With OFR2, we obtain for Zr6IrBiSb in P-62m (remark: doubtful: it includes the strain energy of another functional's geometry) an energy relative to the ordered P-6 structure of 0.674 meV/atom.